Simulation summary

Compound & System & Method & Remark & s-projected atomic spin population (PAW sphere) [electrons] & Atomic p spin population (PAW sphere) [electrons] & Atomic d spin population ρ$_{d}$ within the PAW radius [electrons] \\
\hline
amorphous-phase InGaZnO$_{4}$ & Zn atom (neighbours O at 1.88, 1.99 and 2.02 Å; nearest metal Ga at 2.84 Å; 1.96 Å from the defect) at an O vacancy (charge +1; the missing O was bonded to 1 Ga and 3 Zn; nearest metals Ga at 1.6 Å, Zn at 2.0 Å, Zn at 2.7 Å, Zn at 2.8 Å and Ga at 3.6 Å) & HSE06 on r²SCAN geometries & a learned potential made the glass; this form is never the stable one in HSE06 & 0.012 & 0.029 & 0.019 \\